Calculations on NdMgHg (space group P-62m, #189) with r2SCAN yield a ρ of 7.84 g/cm³, a formation energy ΔEcp relative to the most competing phases of -59 meV/atom and an electronic density of states at the Fermi level N(EF) of 0.68 per eV per atom.

With r2SCAN, we obtain for Ti4N (space group C2/m, #12) a ρ of 4.71 g/cm³, a formation energy ΔEcp relative to the most competing phases of 14 meV/atom, a cohesive energy of 5.57 eV/atom and an electronic density of states at the Fermi level N(EF) of 0.48 per eV per atom.

Calculations on TiCuGa2 (space group P4/mmm) with r2SCAN yield a ρ of 7.31 g/cm³, a formation energy ΔEcp relative to the most competing phases of -30 meV/atom, a cohesive energy of 3.96 eV/atom and an electronic density of states at the Fermi level N(EF) of 0.38 per eV per atom.

Calculations on AgAlO2 (space group P63/mmc) with r2SCAN+rVV10 yield a ρ of 6.35 g/cm³, a formation energy ΔEcp relative to the most competing phases of -59 meV/atom and a cohesive energy of 5.38 eV/atom.

Experimentally, Sc2SiO5 (C2/c) has a density of 3.49 g/cm³. Calculations on X2-Sc2SiO5 with r2SCAN yield a ρ of 3.51 g/cm³, a formation energy ΔEcp relative to the most competing phases of 15 meV/atom and a cohesive energy of 6.92 eV/atom.

Calculations on BiSnSe2F (space group P4/nmm, #129) with r2SCAN+rVV10 yield a ρ of 6.99 g/cm³, a formation energy ΔEcp relative to the most competing phases of 75 meV/atom and a cohesive energy of 3.44 eV/atom.

With r2SCAN, we obtain for B2 ScAg (space group Pm-3m) a ρ of 6.37 g/cm³, a formation energy ΔEcp relative to the most competing phases of -23 meV/atom, a cohesive energy of 3.71 eV/atom and an electronic density of states at the Fermi level N(EF) of 0.68 per eV per atom.

With r2SCAN, we obtain for BaPt2SnSb (space group P21/m, #11) a ρ of 10.53 g/cm³, a formation energy ΔEcp relative to the most competing phases of 3 meV/atom, a cohesive energy of 4.72 eV/atom and an electronic density of states at the Fermi level N(EF) of 0.46 per eV per atom.

Measurements on La (P63/mmc) find a cohesive energy of 4.47 eV per atom (0 K). Measurements on La (γ, Im-3m) find a density of 5.98 g/cm³. Calculations on La (space group Im-3m, #229) (spin polarisation off) with r2SCAN yield a ρ of 6.02 g/cm³, a cohesive energy of 3.81 eV/atom and an electronic density of states at the Fermi level N(EF) of 3.514 per eV per atom.

With revTPSS, we obtain for RbFe2P2 (space group I4/mmm, #139) a ρ of 4.67 g/cm³ and an electronic density of states at the Fermi level N(EF) of 0.67 per eV per atom.

With r2SCAN, we obtain for PuPt (space group Cmcm, #63) a ρ of 15.74 g/cm³, a formation energy ΔEcp relative to the most competing phases of -64 meV/atom, a cohesive energy of 5.52 eV/atom and an electronic density of states at the Fermi level N(EF) of 0.85 per eV per atom.

Calculations on CoHf7Zr8O32 (space group I-42m, #121) with r2SCAN yield a ρ of 7.86 g/cm³, a formation energy ΔEcp relative to the most competing phases of 67 meV/atom and a cohesive energy of 7.40 eV/atom.

With r2SCAN, we obtain for TbIrIn (space group P-62m, #189) a ρ of 12.13 g/cm³, a formation energy ΔEcp relative to the most competing phases of -12 meV/atom and an electronic density of states at the Fermi level N(EF) of 0.62 per eV per atom.

With r2SCAN, we obtain for V6CoRh (space group Pm-3, #200) a ρ of 7.55 g/cm³, a formation energy ΔEcp relative to the most competing phases of 11 meV/atom, a cohesive energy of 5.03 eV/atom and an electronic density of states at the Fermi level N(EF) of 0.57 per eV per atom.

With r2SCAN, we obtain for SmVO4 (space group I41/amd, #141) a ρ of 5.22 g/cm³ and a formation energy ΔEcp relative to the most competing phases of -237 meV/atom.

With r2SCAN+rVV10, we obtain for ZnSnF4 (space group Pnna, #52) a ρ of 5.32 g/cm³, a formation energy ΔEcp relative to the most competing phases of 23 meV/atom and a cohesive energy of 3.96 eV/atom.

With r2SCAN, we obtain for cubic Sr2MgWO6 a ρ of 6.43 g/cm³ and a cohesive energy of 6.04 eV/atom.

Calculations on Li2Ba4Cd3P6 (space group Cmcm, #63) with r2SCAN yield a ρ of 4.77 g/cm³, a formation energy ΔEcp relative to the most competing phases of -25 meV/atom and a cohesive energy of 3.30 eV/atom.

With r2SCAN, we obtain for W26Os (space group Im-3m, #229) (spin polarisation off) a ρ of 19.29 g/cm³, a cohesive energy of 7.94 eV/atom and an electronic density of states at the Fermi level N(EF) of 0.488 per eV per atom.

With r2SCAN+rVV10, we obtain for Y4C7 (space group P21/c, #14) a ρ of 4.62 g/cm³, a formation energy ΔEcp relative to the most competing phases of -31 meV/atom, a cohesive energy of 6.95 eV/atom and an electronic density of states at the Fermi level N(EF) of 0.01 per eV per atom.

With r2SCAN+U, we obtain for GdCrTeO6 (space group P-31c) a ρ of 6.35 g/cm³ and a formation energy ΔEcp relative to the most competing phases of -16 meV/atom.

With r2SCAN, we obtain for Zr5Pb3Ge (space group P63/mcm, #193) a ρ of 9.56 g/cm³, a formation energy ΔEcp relative to the most competing phases of -55 meV/atom, a cohesive energy of 5.11 eV/atom and an electronic density of states at the Fermi level N(EF) of 0.56 per eV per atom.

Calculations on ZnRh2O4 (space group Fd-3m) with r2SCAN yield a ρ of 7.20 g/cm³, a formation energy ΔEcp relative to the most competing phases of -37 meV/atom and a cohesive energy of 4.53 eV/atom.

With r2SCAN+rVV10, we obtain for ScInS3 (space group P21/m, #11) a ρ of 3.79 g/cm³, a formation energy ΔEcp relative to the most competing phases of 81 meV/atom and a cohesive energy of 4.63 eV/atom.